1. Tl2Hg3SeS3 in Cc, No. 9: DD-RSH-CAM with spin-orbit coupling computed band gap 2.2 eV
2. Cs2NaAlCl6 in Fm-3m: r²SCAN+U computed band gap 4.8 eV
3. Ti3C2N in P6_3/mmc, No. 194: r2SCAN computed band gap 0.0 eV
4. Sr3Ni6Zn2Ge in P-3m1, No. 164: r2SCAN computed band gap 0.0 eV
5. InSnF3 in Cm, No. 8: HSE06 computed band gap 3.7 eV
6. AsPSe3 in P3, No. 143: HSE06 computed band gap 1.4 eV
7. alpha-BaZn2P2: HSE06 computed band gap 1.0 eV
8. CaMg3In4 in P4/mmm, No. 123: PBEsol computed band gap 0.0 eV
9. KAgCdAs4 in I-4m2, No. 119: HSE06 computed band gap 0.0 eV
10. Na6MgCH4I8 in F-43m, No. 216: HSE06 computed band gap 4.6 eV
11. SnGeO3 in P-31m, No. 162: HSE06 computed band gap 4.3 eV
12. K2BaCr2O8 in R-3m: r2SCAN computed band gap 3.2 eV